A Cl atom (bonded to 2 Ir of the surface) of reacted SiMe2Cl2 (split into C2H6ClSi (on Ir and O) and Cl (on Ir)) on 0.25 ML O(fcc)/Ir(111)-(2×2) (adsorbed at an areal density of 0.98/nm²) was studied in r2SCAN ΔSCF on r2SCAN+rVV10 geometries (remark: its lab check passed, but had no case like this; other products may be lower), where its core-level Cl 2p3/2 binding energy (from the Fermi level, calibrated to one measured line) equals 198.14 eV.

Within PBEsol ΔSCF on r2SCAN+rVV10 geometries, a Cl atom (bonded to Hf of the surface) of reacted Cl2 (split into Cl (on Hf) and Cl (on O)) on HfO2(001) (monoclinic, clean surface) (adsorbed at an areal density of 0.95/nm²) (remark: its lab check passed, but had no case like this; the surface is metastable, as it has a lower form; other products may be lower) is found to have a core-level Cl 2p3/2 binding energy (from the vacuum level of the adsorbate-free surface, calibrated to one measured line) of 204.11 eV.

A Cl atom (in Cl2MoO2; bonded to Mo; one of 2 alike) of reacted MoO2Cl2 (turned into BrCl2MoO2 (with Br from the slab, on Si)) on Si(100)-(2×1), with one Br on each dimer atom (coverage 0.85 per nm²) was studied in PBEsol ΔSCF on r2SCAN+rVV10 geometries (remark: its lab check passed, but had no case like this; other products may be lower; less sure, as electrons probably drifted into a level that the hole pulls down), where its core-level Cl 2p3/2 binding energy (from the vacuum level of the adsorbate-free surface, calibrated to one measured line) equals 203.46 eV.

Within r2SCAN ΔSCF on r2SCAN+rVV10 geometries, a Cl atom (in AlCl2; bonded to Al, and to Zr of the surface; accepting an H bond from O) of the adsorbed product of the step O-H* + AlCl3 → O-AlCl2* + HCl on hydroxylated monoclinic ZrO2(001) surface (7.5 bridging OH/nm²) (adsorbed at an areal density of 0.93/nm²) (remark: its lab check passed, but had no case like this; the product may have lower forms) is found to have a core-level Cl 2p3/2 binding energy (from the vacuum level of the adsorbate-free surface, calibrated to one measured line) of 203.57 eV.